Simulation summary

formula; symmetry; system; theory; result; expt.
Rh2O3(II)-type iron(III) oxide; No. 60; -2.25% (100) biaxial strain; DFT (PBEsol); "density of states N(E) averaged over approximately E_F ± 0.4 eV 0.761 states/eV per atom; degree of spin polarisation around E_F -77.38 %; maximum local spin moment 0.936 μ_B"; unstrained Fe2O3 (α, corundum, R-3c): ordered moment 5 μB (for Fe)
tetragonal triiron boride (Fe3B); No. 121; -1.2% (100) biaxial strain; DFT (PBEsol); "density of states N(E) averaged over approximately E_F ± 0.4 eV 0.928 states/eV per atom; degree of spin polarisation around E_F 3.22 %; maximum local spin moment 1.777 μ_B; total energy per atom referenced to zero strain 3.262 meV per atom; mean biaxial stress (tension positive) -4.686 GPa"; -
orthorhombic Ag6Ni5Mn; No. 71; using the MnNi5Zn6 cell parameters; DFT (PBEsol); "density of states N(E) averaged over approximately E_F ± 0.4 eV 0.918 states/eV per atom; degree of spin polarisation around E_F -16.86 %; G_VRH 57.26 GPa; Young's modulus (Voigt–Reuss–Hill average) 161.9 GPa; maximum local spin moment 3.583 μ_B; Poisson's ratio (Voigt–Reuss–Hill average) 0.413"; -
orthorhombic Ni3Pd2CoGeSi5; No. 25; -; DFT (r2SCAN); density of states N(E) averaged over approximately E_F ± 0.4 eV 0.283 states/eV per atom; -